DFT results

At the DFT-r2SCAN level, the (011) surface of Y3Si (Pnma) shows a γ_surf of 1.16 J/m2. According to DFT-r2SCAN, As1 Cu3 Se4(1 0 0) surface (Pmn2₁) has a γ_surf of 0.25 J/m2. According to DFT-r2SCAN, Cu1 O2 Se1 Sr2(0 0 1) surface (P4/mmm) (remark: may be polar) has a γ_surf of 1.74 J/m2. According to DFT-r2SCAN, Co1 Nb4 Si1(1 0 2) surface (P4/mcc) (ISPIN = 1) has a γ_surf of 2.68 J/m2. According to DFT-r2SCAN, O3 Ti1 V1(101̄4) surface (R3̄) has a γ_surf of 1.45 J/m2. At the DFT-r2SCAN level, As5 Co1 Ti10(4 1 1) surface (I422) shows a γ_surf of 1.82 J/m2. At the r2SCAN+U level, Ag2 F6 Mn1(022̄1) surface (P3̄) (remark: perhaps lowered by a distortion) shows a γ_surf of 0.32 J/m2. At the DFT-r2SCAN level, Ga2 Mn1(1 0 0) surface (P1̄) shows a γ_surf of 0.96 J/m2. At the DFT-r2SCAN level, Cl6 Cs2 Li1 Sc1(0001) surface (R3̄m) shows a γ_surf of 0.22 J/m2. At the DFT-r2SCAN level, the (110) surface of LiCaBi (F-43m) shows a γ_surf of 0.51 J/m2. At the DFT-r2SCAN level, Co4 Mn1 Ta1(2 1 1) surface (F4̄3m) shows a γ_surf of 2.74 J/m2. According to DFT-r2SCAN, the (0 1 0) surface plane of iron diantimonide (FeSb₂) (Pnnm) has a γ_surf of 0.80 J/m2. According to r2SCAN+rVV10, ordered CdTe₀.₂Se₀.₈(2 1 1) surface (I4̄) has a γ_surf of 0.58 J/m2. According to DFT-r2SCAN, O6 Ta2 Ti1(1 0 1̄) surface (C2/m) has a γ_surf of 1.06 J/m2. At the DFT-r2SCAN level, rocksalt protactinium mononitride(2 1 1) surface shows a γ_surf of 2.21 J/m2. According to DFT-r2SCAN, Cd1 Co3 N1(1 1 0) surface (Pm3̄m) has a γ_surf of 1.72 J/m2.